Simulation summary

We ran r2SCAN+rVV10 on a surface O atom (bonded to Si, and to Mo of the adsorbate; accepting an H bond from O; 0.6 Å below the adsorbate-free surface's top heavy atom) beside the adsorbed product of the step O-H* + O-Mo(NtBu)2(NMe2)* → (O)2Mo(NtBu)2* + HNMe2 (earlier: Mo(NtBu)2(NMe2)2 binds at O-H and loses NMe2 as HNMe2) on amorphous SiO2 with 4.1 OH per nm² (coverage 0.69 per nm²) (remark: one small patch, and a learned potential made the glass; the surface is metastable, as it has a lower form; the product may have lower forms) and found that its interatomic distance between bonded O and Si atoms is 1.62 Å, its O(surface)-Mo(adsorbate) bond distance is 1.98 Å and its d(H···A) of the H-bond accepted from O is 1.98 Å.

When a surface O atom (bonded to Si, and to Zr of the adsorbate; level with the adsorbate-free surface's top heavy atom) beside reacted Zr(NMe2)4 (turned into C8H25N4Zr (with H from the slab, on O)) on OH- and H-passivated Si(100)-2×1 (one of each per dimer, OH lining one side of the row and H the other) (at a coverage of 0.85/nm²) is calculated with r2SCAN+rVV10 (remark: other products may be lower), the interatomic distance between bonded O and Si atoms is 1.63 Å and the O(surface)-Zr(adsorbate) bond distance is 1.99 Å.

When a surface O atom (bonded to Si, and to Hf of the adsorbate; accepting an H bond from N; level with the adsorbate-free surface's top heavy atom) beside the adsorbed product of the step O-H* + Hf(NMe2)4 → O-Hf(NMe2)3* + HNMe2 on (0001) face of beta-Si₃N₄ bearing 6.0 OH and 6.0 NH species per square nanometre (at a coverage of 0.67/nm²) is calculated with r2SCAN+rVV10 (remark: the surface is metastable, as it has a lower form; the product may have lower forms), the interatomic distance between bonded O and Si atoms is 1.61 Å, the O(surface)-Hf(adsorbate) bond distance is 2.03 Å and the d(H···A) of the H-bond accepted from N is 2.18 Å.